DFT results

crystal & symmetry & method & result \\
\hline
SrCrC & P4/nmm, no. 129 & r²SCAN+rVV10 & magnitude of CQ(Cr) 32.6 MHz; highest ν_NQR(Cr) 16.3 MHz; main component Vzz of the EFG tensor at C 2.11 ×10²¹ V/m²; η of the EFG at C 0.00 \\
ZnInSnSe₄ & Imma, no. 74 & r²SCAN+rVV10 & magnitude of CQ(In) 31.0 MHz; highest ν_NQR(In) 5.11 MHz; main component Vzz of the EFG tensor at Sn 0.95 ×10²¹ V/m²; η of the EFG at Sn 0.44 \\